First-principles data

As measured, AlAs (F-43m) has an ionisation energy of 6 eV. With GGA-PBE, we obtain for the WZ AlAs (10-10) surface (10.5 Å film) an ionization potential of 5.34 eV.

Calculations on an ultrathin sheet of MoSeTe (P-3m1, no. 164) (2 layers) with r2SCAN meta-GGA yield an ionization potential of 5.59 eV.

Calculations on the Cs3BrI2 (1 0 0) surface (Cmmm, no. 65) (12.6 Å film) with PBE+D3(BJ) yield an ionization potential of 4.56 eV.

With WC, we obtain for LaHg2 (P6/mmm) (under -1% of biaxial strain in the (0001) plane) a density of states within about 0.4 eV of the Fermi level of 0.725 states/eV per atom.

With GGA-PBEsol, we obtain for a neutral v_Mg center in MgSrSe2 (R-3m, no. 166) (under -1.5% of biaxial strain in the (0001) plane ({111} on the underlying cubic axes), 28-atom cell) a calculated widest gap near the Fermi level of 2.253 eV and a calculated gap between filled and empty levels of 0.000 eV.

With r2SCAN meta-GGA, we obtain for a Sb_W center in WN (P6_3mc, no. 186) (1 in 18) a density of states within about 0.4 eV of the Fermi level of 0.491 states/eV per atom.

Calculations on LuGaO3 (R3c, no. 161) with GGA-PBEsol (remark: doubtful) yield a hole mass (harmonic mean over directions) of 7.274 m_e.

With r2SCAN meta-GGA, we obtain for the Al4InSb5 (11-20) surface (R3m, no. 160) (4.5 Å film) an electron affinity of 3.67 eV.

Calculations on Ni5MnCo6Fe4 (Fmmm, no. 69) with GGA-PBEsol yield a calculated band gap of 0.00 eV.

Calculations on a (010)-oriented slab of Al2InP3 (about 12 Å thick ({110} on the underlying cubic axes), with Sb for the outermost P) with RPBE yield an ionization potential of 4.47 eV.

With GGA-PBE, we obtain for VNbN2 (P-6m2, no. 187) an energy of formation of -1.12 eV per atom.

Calculations on a (100)-oriented slab of PdSi (about 11 Å thick) with GGA-PBEsol yield a work function of 4.91 eV.

With GGA-PBEsol, we obtain for a (001)-oriented slab of NiP2 (about 14 Å thick, with As for the outermost P) a mean distance to the nearest neighbour of 2.199 Å, a height between the outermost atoms of 12.13 Å and a distance from a replaced site to the nearest atom of the rest of the film of 2.261 Å.

With EAM (force field), we obtain for the PtNi (10-10) surface (R-3m, no. 166) (4.6 Å film) a surface energy of 2.54 J/m².

Calculations on the Hf2MgO5 (0 0 1) surface (Cmcm, no. 63) (10.4 Å film) with GGA-PBEsol yield an ionization potential of 5.43 eV.

Calculations on a neutral v_Al center (site 2 of 3) in Al6TaTi (Cmmm, no. 65) (under +1.5% of biaxial strain in the (001) plane ({110} on the underlying tetragonal axes), 32-atom cell, from the pure elements) with PET-OMAD-S (machine-learned potential) yield a defect formation energy of 2.29 eV.

Calculations on a neutral Te_Se center (site 2 of 7) in Nb4Se7Te (P3m1, no. 156) (36-atom cell) with GFN1-xTB (tight binding) yield a density of states within about 0.4 eV of the Fermi level of 1.082 states/eV per atom.

Calculations on Al substituting for Ga in InGa (Pm-3m) (1 in 16) with GGA-PBEsol yield a substitution energy of 0.29 eV.

With PET-MAD-S 1.6 (machine-learned potential), we obtain for the CGeSi6 (11-20) surface (P3m1, no. 156) (3.7 Å film) a surface energy of 0.79 J/m².

With DFT-LDA, we obtain for the Zn2CdMgTe4 (0 1 0) surface (Cm, no. 8) (8.8 Å film) an electron affinity of 3.78 eV.

With GGA-PBEsol, we obtain for a Sn_As center in Mg3AsSb (Pm, no. 6) (1 in 6) (remark: doubtful) a net spin moment of the cell of 0.332 μB and a largest spin moment on one atom of 0.075 μB.

With GGA-PBEsol, we obtain for CsRb5O6 (Imm2) a density of 4.066 g/cm³, a mean distance to the nearest neighbour of 2.151 Å, a lattice constant a of 6.011 Å, a lattice constant b of 12.56 Å, a lattice constant c of 7.097 Å and a mean distance from Cs to its 6 nearest neighbours of 2.906 Å.

Calculations on the (11-20) surface of Al2NP (P3m1) (5.2 Å film) with PBE+D3 yield an electron affinity of 3.97 eV.

Calculations on the fcc Cu (1 1 1) surface (4.2 Å film) with DFT-LDA yield a density of states within about 0.2 eV of the Fermi level of 0.352 states/eV per atom.